## CsK8Br in R3m, (10-11) surface
r2SCAN+rVV10 results
surface energy: 0.15 J/m2

## Mg2Hf3Ge3 in P63/mcm
r2SCAN results
shear modulus: 56 GPa
Young's modulus: 144 GPa

## NaSc2PS2 in P-3m1
r2SCAN+rVV10 results
hole mass in the heaviest direction: 7.66 mₑ
holes' distance to the next band at their edge: 0.00 eV
holes' least distance to the next band, among the states near their edge: 0.00 eV
distance from the holes' edge to the other spin's: 0.00 eV

## LaZr6Ni7In3Bi4 in R3
r2SCAN results
calculated band gap: 0.52 eV

## monoclinic As12Fe3RhY in P2_1/m
r2SCAN results
shear modulus: 95 GPa
Young's modulus: 230 GPa

## (103) tetragonal Os3ScTi2 surface in P4/mmm
PBEsol results
work function: 4.59 eV

## (100) monoclinic Ir2P10Pt3 surface in P2_1/c
r2SCAN results
surface energy: 1.77 J/m2

## Mg3Se2S in P63/mmc
r2SCAN+rVV10 results
net moment: 0.00 μB/atom